Calculated properties

compound & case & theory & remark & smallest eigenvalue of the static dielectric tensor & second-largest eigenvalue of the total (electronic + ionic) dielectric tensor & static dielectric constant ε$_s$ (largest principal component) \\
\hline
cell of 16 MgO formula units in the NaCl structure with 2 Be substituting for Mg & one quasi-random cell, (111) film at 0% biaxial strain, space group Cm, pseudocubic axes a ≤ b ≤ c, single domain at 0 K and fixed strain & r2SCAN+rVV10 with PBEsol's Born charges and ε∞ & this method missed its lab check; r2SCAN+rVV10 misses the rise in permittivity seen in real (Be,Mg)O films & 9.14 & 9.75 & 10.2 \\
anatase TiO$_2$ supercell of 8 formula units with 2 Ti replaced by Sc and 2 Li added interstitially & most stable configuration found, cell and ions fully relaxed, C2/m symmetry, ideal anatase axes (a ≤ b), single-domain response at fixed strain, T = 0 K & LDA & the same calculation in r2SCAN+rVV10 missed its lab check; functionals give different space groups & 20.7 & 40.7 & 120 \\
rutile TiO2 with 2 Al for Ti and 1 O vacancy in 16 formula units & lowest arrangement found, (101) film at +1% biaxial strain, space group P1, the ideal rutile cell's axes, single domain at 0 K and fixed strain & LDA & the same calculation in r2SCAN+rVV10 missed its lab check; the rutile cell can't hold a distortion that may lower it; a very soft mode makes the permittivity uncertain normal to the film; functionals disagree over twofold along one direction; for one orientation of the dopants; the cell is polar, so this may be a frozen ferroelectric's response; undoped rutile TiO2 comes out much too soft & 66.1 & 157 & 1240 \\
rutile TiO$_2$ with 1 Ti replaced by Hf in a supercell of 8 formula units & P1 structure, (101) film constrained to the MoO$_2$ lattice, directions refer to the ideal rutile cell, single-domain response at fixed strain and 0 K & LDA & the same calculation in r2SCAN+rVV10 missed its lab check; for one orientation of the dopants; the cell is polar, so this may be a frozen ferroelectric's response; undoped rutile TiO2 comes out much too soft & 95.6 & 182 & 205 \\
Hf-doped anatase TiO$_2$ (3 Hf replacing Ti per 8 f.u.) & space group P2, single quasi-random configuration, referred to ideal anatase axes with a ≤ b, one domain at 0 K, cell clamped at its stress-free size and shape & r2SCAN+rVV10 with PBEsol's Born charges and ε∞ & this method missed its lab check; a very soft mode makes the permittivity uncertain along one axis & 21.6 & 100 & 159 \\
perovskite CaTiO$_3$ with 4 Ca replaced by La and 4 Ti by Al in a supercell of 8 formula units & one SQS supercell relaxed to zero stress, P1 symmetry, a$_{pc}$ ≤ b$_{pc}$ ≤ c$_{pc}$, monodomain, fixed-strain response at T = 0 K & LDA & the same calculation in r2SCAN+rVV10 missed its lab check; the perovskite cell's tilts and polarity may come from its cation order; r2SCAN+rVV10 overestimates undoped CaTiO3's permittivity & 35.7 & 43.4 & 45.1 \\
Zn/Ta co-substituted rutile TiO$_2$ (2 Zn and 4 Ta per 12 f.u., each replacing one Ti) & lowest arrangement found, stress-free, space group Cmm2, the ideal rutile cell's axes a ≤ b, single domain at 0 K and fixed strain & PBEsol & the same calculation in r2SCAN+rVV10 missed its lab check; undoped rutile TiO2 comes out much too soft & 58.0 & 58.8 & 123 \\
anatase polymorph of TiO$_2$ with 2 O-site vacancies and substitution of 2 Ti by Ca per 8 formula units & most stable configuration found, cell and ions fully relaxed, P$\bar{1}$ symmetry, ideal anatase axes (a ≤ b), single-domain response at fixed strain, T = 0 K & r2SCAN+rVV10 with PBEsol's Born charges and ε∞ & this method missed its lab check; the anatase cell is probably only metastable; the anatase cell is partly reconstructed & 11.0 & 12.9 & 17.2 \\
rutile TiO2 with 1 Zr for Ti in 8 formula units & (001) film at 0% biaxial strain, space group C2/m, the ideal rutile cell's axes a ≤ b, single domain at 0 K and fixed strain & r2SCAN+rVV10 with PBEsol's Born charges and ε∞ & this method missed its lab check; undoped rutile TiO2 comes out much too soft & 144 & 169 & 255 \\
perovskite SrTiO3 with 1 Hf for Ti in 4 formula units & (001) film clamped to the lattice of SrMoO3, space group P1, pseudocubic axes a ≤ b, single domain at 0 K and fixed strain & PBEsol & the same calculation in r2SCAN+rVV10 missed its lab check; for one orientation of the dopants; the cell is polar, so this may be a frozen ferroelectric's response; omits the quantum motion that keeps real SrTiO3 non-polar & 51.0 & 69.2 & 87.7 \\
Zn-doped rutile TiO$_2$ with 1 Zn replacing Ti and 2 interstitial H per 8 formula units & lowest-energy ordering found, stress-free Cm structure, ideal rutile setting with a ≤ b, clamped single-domain response at 0 K & r2SCAN+rVV10 with PBEsol's Born charges and ε∞ & this method missed its lab check; undoped rutile TiO2 comes out much too soft & 42.1 & 45.5 & 87.9 \\
rutile TiO2 with 2 Sc for Ti and 1 O vacancy in 8 formula units & lowest arrangement found, (101) film clamped to the lattice of MoO2, space group P1, the ideal rutile cell's axes, single domain at 0 K and fixed strain & r2SCAN+rVV10 with PBEsol's Born charges and ε∞ & this method missed its lab check; undoped rutile TiO2 comes out much too soft & 17.3 & 38.4 & 74.6 \\
perovskite compound GdScO$_3$ & (001) thin film at a biaxial misfit strain of 0%, Pnma symmetry, a ≤ b in pseudocubic notation, single-domain state at 0 K, mechanically clamped & r2SCAN+rVV10 with PBEsol's Born charges and ε∞ & not checked against measurements; functionals give different space groups & 21.4 & 24.9 & 27.1 \\
anatase TiO$_2$ supercell of 8 formula units with 1 Ti replaced by La and 1 H added interstitially & lowest-energy configuration found, relaxed to zero stress, space group P1, parent anatase axes with a ≤ b, single domain at 0 K and constant strain & r2SCAN+rVV10 with PBEsol's Born charges and ε∞ & this method missed its lab check; the cell is polar, so this may be a frozen ferroelectric's response & 25.9 & 34.5 & 52.8 \\
TiO$_2$/SiO$_2$ superlattice (rutile phase, (100) stacking) & 1/3 periodicity in cation planes, lattice fixed at its zero-stress parameters, space group P2/m, directions as in ideal rutile, single domain at T = 0 K & r2SCAN+rVV10 with PBEsol's Born charges and ε∞ & this method missed its lab check; undoped rutile TiO2 comes out much too soft & 15.3 & 17.7 & 65.6 \\
TiO$_2$/GeO$_2$ superlattice (rutile phase, (100) stacking) & 7/1 periodicity in cation planes, lattice fixed at its zero-stress parameters, space group P2/m, directions as in ideal rutile, single domain at T = 0 K & LDA & the same calculation in r2SCAN+rVV10 missed its lab check; undoped rutile TiO2 comes out much too soft & 71.0 & 105 & 245 \\